DFT results

Task: estimate the LAK on r2SCAN geometries result for an In atom (bonded to 5 O and 1 H; to 6 O without the defect; 2.15 Å from the defect) at an O vacancy holding one H (charge +1; as H on metal; the missing O was bonded to 4 In; nearest metals In at 2.0 Å, In at 2.2 Å, In at 2.2 Å, In at 2.3 Å and Ga at 3.3 Å) in amorphous mixed oxide of indium, gallium and zinc in the atomic proportions 3:2:1 (remark: such values missed their lab check, which had only other elements; a learned potential made the glass).
Answer: ¹¹⁵In quadrupolar coupling constant C_Q 270 MHz

Task: estimate the LC-ωPBE-D3(BJ)/SMD//B3LYP-D4 with no outer waters and a literature proton hydration energy result for the acid–base equilibrium [Fe(C2H3N3)2(H2O)4]³⁺ ⇌ H⁺ + [Fe(C2H3N3)2(OH)(H2O)3]²⁺ in aqueous medium (ligand, in any protonation state: 1,2,4-triazole) (remark: the same calculation in ωB97M-V/SMD missed its lab check; the method's mean absolute error on like measurements is 4.1 log units).
Answer: acidity constant pK_a at 25 °C -6.1

Task: estimate the r2SCAN ΔSCF on r2SCAN+rVV10 geometries result for a Cl atom (bonded to Al; accepting an H bond from O; one of 3 alike) of intact adsorbed AlCl3 on β-Si3N4(0001) slab terminated by 6.0 OH and 6.0 NH per square nanometer of surface (adsorbed at a surface density of 0.67 × 10¹⁴ per cm²) (remark: not checked against measurements; the surface is metastable, as it has a lower form; a bond of the surface opens).
Answer: chemical shift ΔE_b of the chlorine 2p3/2 binding energy relative to chlorine bonded to aluminum in AlCl3 vapour -1.75 eV, Cl 2p3/2 CLS in the initial-state approximation, relative to Cl bonded to Al in isolated AlCl3 molecules -0.70 eV and final-state contribution to the Cl 2p3/2 core-level shift relative to Cl bonded to Al in gas-phase AlCl3 -1.05 eV

Q: What does DD-r2SCAN give for Cl on O's site next to La on Al's site in α-Al2O3 (R-3c) (in its lowest form at each charge) (remark: not checked against measurements)?
A: The relaxation volume in charge state +1 with the Fermi level at the valence band maximum is 28.6 Å³, the Ω_rel for q = +1 with E_F at the conduction-band minimum is 36.6 Å³, the slope of defect formation energy vs. (001) biaxial tensile strain, charge state +1, Fermi level at VBM is -842 meV/%, the strain sensitivity of the defect formation energy under [100] uniaxial tensile stress, signed minimum over orientations (q = +1, Fermi level at VBM) is -313 meV/% and the formation energy change per unit tensile strain under [100] uniaxial stress, highest value over orientations, q = +1, E_F at the valence band maximum is -280 meV/%.

Q: What does DFT-HSE06 give for the point defect Cr_i in sphalerite zinc telluride (remark: a lower state may be missing; the guest may have taken a host atom's site; a charge may not be stable; this method missed its lab check)?
A: The q_min (lowest stable charge state) is -1 e.

Task: estimate the rev-vdW-DF2 result for an ordered monolayer of the amine C12H27N (R-NH2 → RNH2*, R = dodecyl) on bare RuAl(110) (3.99 molecules per nm², 1 per cell) (remark: this kind of calculation missed its lab check; r2SCAN+rVV10's magnetism here may be an artefact; such changes were mostly too negative).
Answer: overlayer-induced change in work function ΔW -2.60 eV

Q: What does r2SCAN+rVV10 give for the band of the umbrella of CH3 bonded to C (one mode per cell) at the reacting site after the step EtSH → SEt* + H* (EtSH dissociates at a bond to H) on W(110) (clean) (lateral cell size 1.1 nm²) (remark: not checked against measurements; the product may have lower forms)?
A: The out-of-plane IR intensity per cell is 0.0 km/mol.

Q: What does PW6B95-D3(BJ)//ωB97X-D3(BJ) give for the reactant complex of the gas-phase reaction RuCp2 + Si(NH2)(OSiH3)3 → Ru(NH2)Cp + Si(OSiH3)3(cyclo[CHCHCHCHCH]) (singlet; second reactant: a molecular model of an amino group on oxide; surface modeled: silicon oxynitride) (remark: not checked against measurements)?
A: The enthalpy at 298 K with respect to the infinitely separated reactants is -35.0 kJ/mol.

Task: estimate the ωB97X-D3(BJ) result for the product complex for the gas-phase ligand-exchange reaction InHF2 + SiH4 → InH2F + SiH3F (singlet state).
Answer: Si–F separation for the bond created by the reaction 1.66 angstrom and Mayer bond order for the silicon–fluorine bond established in the course of the reaction 0.85

Task: estimate the rev-vdW-DF2 result for the band of the O-H stretch of OH bonded to Hf and Si (one mode per cell) at the reacting site after the step O-H* + HfCp(NMe2)3 → O-Hf(NMe2)3* + CpH on hydroxylated (101) face of α-cristobalite SiO2 with 4.9 OH nm⁻² present as single silanols (lateral cell size 1.6 nm²) (remark: not checked against measurements; the product may have lower forms).
Answer: out-of-plane IR intensity per cell 4.5 km/mol

Task: estimate the r2SCAN ΔSCF on HSE06 geometries result for an O atom (bonded to 3 Zr at 2.07 to 2.38 Å and 1 Hf at 2.15 Å; 2.4 Å from the defect's centre; 2.7 Å into the amorphous Hf0.5Zr0.5O2 from the SiO2/Hf0.5Zr0.5O2 interface nearest the channel's lower face) at an O vacancy (charge 0; 0.9 Å into the amorphous Hf0.5Zr0.5O2 from the SiO2/Hf0.5Zr0.5O2 interface nearest the channel's lower face) in a stack of Hf0.5Zr0.5O2/SiO2/(001) Si heterostructure (remark: atoms' shifts narrowly missed their lab check; one small model of the interface; without the defect, a final state kept from drawing electrons into an empty level; a final state kept from drawing electrons into an empty level).
Answer: O 1s core-level shift (CLS) referenced to the same atom in the defect-free cell 0.16 eV

Task: estimate the transition-state theory with Eckart tunneling on ωB97M-V//ωB97X-D3(BJ) result for the gas-phase protolysis SiHCl3 + HBr → SiHBrCl2 + HCl (remark: this method missed its lab check on rates).
Answer: log10 of the high-pressure-limit rate constant (cm³ molecule⁻¹ s⁻¹) at 100 °C -35.2, log10 of the high-pressure-limit rate constant (cm³ molecule⁻¹ s⁻¹) at 200 °C -30.4, log10 of the high-pressure-limit rate constant (cm³ molecule⁻¹ s⁻¹) at 300 °C -27.3 and log10 of the high-pressure-limit rate constant (cm³ molecule⁻¹ s⁻¹) at 400 °C -25.1

Task: estimate the RPBE//rev-vdW-DF2 result for the surface reaction SiH2Cl2* → SiHCl2* + H* on silicon-terminated NbSi2(10-12) precovered with 3.9 N(CH3)2/nm² (simulation cell of 1.53 nm² in the surface plane) (remark: the surface itself rearranges; the layer rearranges into a higher form than its reference, and a lower one may exist; getting through the layer probably has a higher barrier).
Answer: reverse activation barrier from the separately adsorbed products 0.08 eV and E_TS − E(gas-phase reactant) 1.23 eV

Q: What does PBE0-D3(BJ)//ωB97X-D3(BJ) give for the gas-phase protolysis Ti(N(CH3)2)2Cl2 + HCOOH → Ti(N(CH3)2)2(HCOO)Cl + HCl (remark: the same calculation in ωB97M-V missed its lab check on activation energies; the saddle lies below the separated products; a lower saddle may exist)?
A: The enthalpy of the singlet transition state relative to the separated reactants at 298 K is -1.4 kJ/mol.

Task: estimate the BEEF-vdW on rev-vdW-DF2 geometries result for an ordered monolayer of the alcohol C10H5F17O (R-OH → RO* + ½ H2, R = 1H,1H,2H,2H-perfluorodecyl) on bare Cu(100) (3.16 molecules per nm², 1 per cell) (remark: this kind of calculation missed its lab check; such changes were mostly too negative).
Answer: overlayer-induced change in work function ΔW 0.64 eV

Task: estimate the B3LYP-D4/C-PCM with 12 explicit outer waters result for the Au(C3H2O4)(OH)²⁻ ion in water solution (linear, singlet, ligand bound by 1 carboxyl O; ligand, in any protonation state: malonate).
Answer: average Au–O(carboxyl) bond length 2.050 angstrom, ⟨r(Au–O_OH)⟩ 2.023 angstrom, number of H-bonds donated to outer-shell waters 0.00 and number of H-bonds accepted by the solute from the outer waters 10